DFT results

β-Si₃N₄(0001) termination carrying 6.0 NH₂ + 6.0 NH per nm², N atom (in BClH3N2; bonded to H, B and N) of the adsorbed product of the step N-BCl2* + N2H4 → N-BCl(NHNH2)* + HCl (earlier: BCl3 binds at N-H and loses Cl as HCl), surface coverage 0.67 nm⁻² by r2SCAN ΔSCF on r2SCAN+rVV10 geometries (remark: its lab check passed, but had no case like this; the product may have lower forms) => N 1s BE (vs. E_vac of the adsorbate-free surface, one-point calibration to experiment) 403.44 eV, nitrogen 1s core-electron binding energy shift (ΔCEBE) from the same level in the substrate 3.02 eV, N 1s XPS shift due to initial-state effects, measured from the substrate's own peak 1.94 eV, final-state term of ΔEB(N 1s) relative to the substrate peak 1.08 eV
OH-terminated m-HfO₂(1̄11) (terminal OH: 2.3 nm⁻², bridging OH: 2.3 nm⁻²), N atom (in C9H16HfN2; bonded to 2 C and Hf, and to Hf of the surface; N-C 1.48 Å, N-Hf 2.23 Å, N-surface Hf 2.44 Å) of the adsorbed product of the step O-Hf(C5H5)(NMe2)2* + O → O-Hf(C5H5)(NMe2)(NMeCH2)* + OH (earlier: HfCp(NMe2)3 binds at O-H and loses NMe2 as HNMe2), surface coverage 0.76 nm⁻² by PBEsol ΔSCF on r2SCAN+rVV10 geometries (remark: its lab check passed, but had no case like this; the product may have lower forms) => N 1s BE (vs. E_vac of the adsorbate-free surface, one-point calibration to experiment) 403.27 eV
bare GaN(101̄0) surface, surface N atom (bonded to 3 Ga, and to C of the adsorbate; level with the adsorbate-free surface's top heavy atom) beside reacted W(CO)6 (split into C6O5W (on Ga and N) and O (on Ga)), surface coverage 1.01 nm⁻² by PBEsol ΔSCF on r2SCAN+rVV10 geometries (remark: its lab check passed, but had no case like this; other products may be lower) => N 1s BE (vs. E_vac of the adsorbate-free surface, one-point calibration to experiment) 403.01 eV, nitrogen 1s core-electron binding energy shift (ΔCEBE) from the same level in the substrate 0.93 eV
amorphous Al2O3 on amorphous InGaZn4O7, added N atom (bonded to 1 H at 1.00 Å, 1 Ga at 1.88 Å, 1 Al at 1.90 Å and 1 Zn at 1.95 Å; 0.4 Å into the amorphous Al2O3 from the interface) at an O vacancy with added NH (charge 0; at the interface) in a stack by PBEsol ΔSCF on HSE06 geometries (remark: atoms' shifts narrowly missed their lab check; one small model of the interface; includes a wider rearrangement of the stack; atoms move off their sites) => core-level N 1s binding energy (on a scale that puts the mean O 1s line of the amorphous Al2O3 at 531 eV, calibrated to one measured line of each element) 397.46 eV